K2H2FeOF5 [C2/c], neutral O interstitial, 44-atom cell; r2SCAN; net spin moment of the cell: 20 μB; largest spin moment on one atom: 4.140 μB